amorphous SiO2 with 4.1 Si-CH3 per nm², Hf atom (in a molecule with no bond to the surface; bonded to O and 11 C) of intact adsorbed Hf(MeCp)2Me(OMe), coverage 0.69 per nm² | HSE06 ΔSCF on r2SCAN+rVV10 geometries (remark: its lab check passed, but had no case like this; one small patch, and a learned potential made the glass; its calibration, in a metal, may not carry over; less sure for a transition metal in a compound) | Hf 4f7/2 XPS peak position on a binding-energy scale zeroed at the adsorbate-free surface's vacuum level and calibrated with one measured line: 19.94 eV
(0001) surface of 4H-SiC with every top-layer Si atom terminated by a single OH, Hf atom (bonded to 4 Br, and to 3 O of the surface) of intact adsorbed HfBr4, surface coverage 1.02 nm⁻² | PBEsol ΔSCF on r2SCAN+rVV10 geometries (remark: its lab check passed, but had no case like this; an idealized termination; its calibration, in a metal, may not carry over; less sure for a transition metal in a compound) | Hf 4f7/2 XPS peak position on a binding-energy scale zeroed at the adsorbate-free surface's vacuum level and calibrated with one measured line: 21.39 eV
hydroxylated (-111) face of monoclinic-phase HfO₂ bearing 2.3 terminal and 2.3 bridging OH groups per square nanometer, surface Hf atom (bonded to 6 O, and to C of the adsorbate; 1.6 Å below the adsorbate-free surface's top heavy atom) beside intact adsorbed pyrrole, surface coverage 0.76 nm⁻² | PBEsol ΔSCF on r2SCAN+rVV10 geometries (remark: its lab check passed, but had no case like this; its calibration, in a metal, may not carry over; less sure for a transition metal in a compound) | Hf 4f7/2 XPS peak position on a binding-energy scale zeroed at the adsorbate-free surface's vacuum level and calibrated with one measured line: 21.14 eV
clean rutile TiO₂(110), Hf atom (in C6H18HfN3; bonded to 3 N, and to 3 O of the surface) of the adsorbed product of the step Hf(NMe2)4 → Hf(NMe2)3* + NMe2*, surface coverage 0.87 nm⁻² | r2SCAN ΔSCF on r2SCAN+rVV10 geometries (remark: its lab check passed, but had no case like this; its calibration, in a metal, may not carry over; the product may have lower forms; less sure for a transition metal in a compound) | Hf 4f7/2 XPS peak position on a binding-energy scale zeroed at the adsorbate-free surface's vacuum level and calibrated with one measured line: 21.66 eV